Calculated properties

formula & space group & system & functional & result \\
\hline
Ba₂Bi & I4/mmm, #139 & - & LAK & N(E) within ~0.4 eV of E_F 0.528 states/eV per atom \\
Rh₆Ta₇ & R-3m, #166 & - & PET-MAD-S 1.6 (machine-learned potential) & modulus of rigidity (Hill average) 112.0 GPa; polycrystalline Young's modulus (Hill) 291.3 GPa; elastic modulus C11 428.2 GPa; elastic modulus C12 171.7 GPa; elastic modulus C13 144.2 GPa; elastic modulus C33 412.8 GPa \\
Ge₃Sc₄ & I-43d, #220 & - & HISS & bulk modulus K 92 GPa \\
MgZrPtPd & F-43m & neutral Pt-on-Zr antisite, 32-atom cell & DFT-HSE06 & N(E) within ~0.4 eV of E_F 0.465 states/eV per atom \\
Cu2CdO4 & I41/a & Se substituting for O, 6.25% Se & SG4 & theoretical gap between the highest occupied and lowest unoccupied levels 0.086 eV \\
Al₃NbRu₆Ti₂ & C2/m, #12 & neutral antisite aluminum on the titanium sublattice, 24-atom supercell, elemental reference states & DFT-r2SCAN & defect formation enthalpy ΔH_f 0.52 eV \\
La₂Pt₅Zn₅ & Pmmm, #47 & iron at the platinum position (next to 6 Zn), 1 out of 10 & mTASK & N(E) within ~0.4 eV of E_F 0.423 states/eV per atom; spin polarization near the Fermi level -7.36 %; net μ_spin per cell 3.38 Bohr magnetons; maximum local spin moment 3.373 Bohr magnetons \\
CsKNaP & P-3m1 & (10-10) surface, 4.5 Å film & DFT-r2SCAN & mean nearest-neighbour (NN) spacing 3.051 Å; vertical distance between the film's topmost and bottommost nuclei 3.933 Å; closest atom–atom distance 2.613 Å \\
Ga₅Ge₆O₃₀Sc₇ & P1, #1 & - & r2SCANh & theoretical energy gap 4.91 eV \\
Al₄CuIr₂ & R-3m, #166 & neutral aluminum monovacancy (10-fold site), 49-atom supercell & HSE12 & N(E) within ~0.4 eV of E_F 0.169 states/eV per atom \\
Mg₂PdSn₂ (001) & I4₁/amd, #141 & 4.9 Å thick film & r2SCAN+D3(BJ)-ATM & theoretical energy gap 0.00 eV \\
ScRhPt2 & P4/mmm & neutral Pt-on-Sc antisite, 32-atom cell & r2SCAN+SOC & N(E) within ~0.4 eV of E_F 0.791 states/eV per atom \\
β-O₂Pb (110) & - & 14.1 Å thick film & HSEsol & electron affinity 7.84 eV \\
BiTi₃ & Pm-3n, #223 & neutral titanium monovacancy, 32-atom supercell & SG4 & N(E) within ~0.4 eV of E_F 1.470 states/eV per atom \\
B₂F₈Mg & C2/m, #12 & - & SevenNet-l3i5+D3(BJ) (machine-learned potential) & V/N 11.7 Å³ per atom \\
PdPtSe₃Te & Pc, #7 & neutral selenium monovacancy (site 1 of 3), 24-atom supercell & DFT-r2SCAN & N(E) within ~0.4 eV of E_F 0.358 states/eV per atom \\